DFT results

PBEsol gives boron at a Σ5 coincidence-site-lattice symmetric tilt boundary in fcc Rh, (210) plane and [001] tilt axis (number of solute atoms per unit GB area = 1.24 nm⁻²) (remark: the same calculation in r2SCAN missed its lab check) a minimum segregation energy over all sites, relative to the most stable bulk Rh site (negative if bound) of -1.27 eV.